Calculated properties

r2SCAN+rVV10 gives Sn (100) (I4₁/amd) deposited on TiIr₃ (100) (Pm-3m) a work per unit area to separate the interface into two free surfaces of 3.80 J/m2, a smallest cross-interface atomic separation of 2.64 angstrom and an interfacial contact potential of -1.08 eV. r2SCAN+rVV10 gives HoTe (100) (Fm-3m) deposited on W (100) (Im-3m), lattice match 4 a work per unit area to separate the interface into two free surfaces of 2.21 J/m2, a smallest cross-interface atomic separation of 2.69 angstrom and an interfacial contact potential of -1.04 eV. r2SCAN+rVV10 with HSE06 band edges gives Im-3m K(100) on Fm-3m KH(100) (remark: this method failed a lab check: a barrier's change between two metals on one substrate) an n-type Schottky barrier of 1.22 eV and a p-type Schottky barrier of 3.29 eV. r2SCAN+rVV10 with HSE06 band edges gives Im-3m Mo(110) on F-43m AlSb(110) (remark: this method failed a lab check: a barrier's change between two metals on one substrate) an n-type Schottky barrier of 0.688 eV and a p-type Schottky barrier of 0.866 eV. r2SCAN+rVV10 with HSE06 band edges gives a Bi₂S₃ (100) (Pnma)/Si₃N₄ (10-10) (P6₃/m) stack a valence band offset of Bi₂S₃ with respect to Si₃N₄ of 0.312 eV and a conduction band offset of Bi₂S₃ with respect to Si₃N₄ of -3.85 eV. r2SCAN with HSE06 band edges predicts that Zr3Pb on amorphous Al2O3 (remark: a learned potential made the glass; doubtful) has a p-type Schottky barrier of 4.53 eV. r2SCAN+rVV10 with HSE06 band edges gives a CdCN₂ (01-12) (R-3m)/Al₂O₃ (01-12) (R-3c) stack, lattice match 2 a valence band offset of CdCN₂ with respect to Al₂O₃ of 1.30 eV and a conduction band offset of CdCN₂ with respect to Al₂O₃ of -3.30 eV. r2SCAN+rVV10 with HSE06 band edges predicts that an Al (110) (Fm-3m)/Bi₂MgO₆ (110) (P4₂/mnm) Schottky contact (remark: this method failed a lab check: a barrier's change between two metals on one substrate) has an n-type Schottky barrier of -0.879 eV and a p-type Schottky barrier of 1.95 eV.